Simulation summary

At the r2SCAN + spin-orbit coupling level, Ga3O7As [R3m] shows a r2SCAN gap with the coupling of 3.42 eV.
At the r2SCAN + spin-orbit coupling level, RbCsGeSe3 [C2/m] shows a r2SCAN gap with the coupling of 1.91 eV.
At the r2SCAN + spin-orbit coupling level, K6H2Cl3F [C2/m] shows a r2SCAN gap with the coupling of 4.65 eV.
At the r2SCAN + spin-orbit coupling level, C12H14N2O2S4 [P21/c] shows a r2SCAN gap with the coupling of 1.45 eV.
According to r2SCAN + spin-orbit coupling, Pb2I3Br [P63mc] has a r2SCAN gap with the coupling of 1.82 eV.
At the r2SCAN + spin-orbit coupling level, AuCsCl2 [P6_3/mmc] shows a r2SCAN gap with the coupling of 3.76 eV.
According to r2SCAN + spin-orbit coupling, RbKBi2S4 [C2] has a r2SCAN gap with the coupling of 1.49 eV.
At the r2SCAN + spin-orbit coupling level, Cs2MgCdBr6 [R-3m] shows a r2SCAN gap with the coupling of 3.03 eV.
At the r2SCAN + spin-orbit coupling level, C18H16 [P2_1/c] shows a r2SCAN gap with the coupling of 1.80 eV.
At the r2SCAN + spin-orbit coupling level, TaCaSbO6 [P-31c] shows a r2SCAN gap with the coupling of 3.79 eV.
According to r2SCAN + spin-orbit coupling, CdAsCl [P2_1/m] has a r2SCAN gap with the coupling of 0.34 eV.
According to r2SCAN + spin-orbit coupling, CuRb2GeCl5 [Cmc2_1] has a r2SCAN gap with the coupling of 1.51 eV.
At the r2SCAN + spin-orbit coupling level, NaScTe4 [P4/nbm] shows a r2SCAN gap with the coupling of 0.00 eV.
At the r2SCAN + spin-orbit coupling level, C15H11NO [P-1] shows a r2SCAN gap with the coupling of 2.71 eV.
According to r2SCAN + spin-orbit coupling, MgBaHF3 [Cmcm] has a r2SCAN gap with the coupling of 5.34 eV.
According to r2SCAN + spin-orbit coupling, K2HfB2O6 [R-3m] has a r2SCAN gap with the coupling of 4.65 eV.